First-principles data

* CaF2 [Fm-3m], Co on Ca's site: r2SCAN meta-GGA (remark: this charge state isn't settled) r_min(Co–F), charge state q = +2 1.79 Å, off-centre displacement of the Co atom at charge +2 0.45 Å, r_min(Co–F), charge state q = +1 1.90 Å, off-centre displacement of the Co atom at charge +1 0.16 Å, r_min(Co–F), charge state q = -1 2.01 Å, off-centre displacement of the Co atom at charge -1 0.90 Å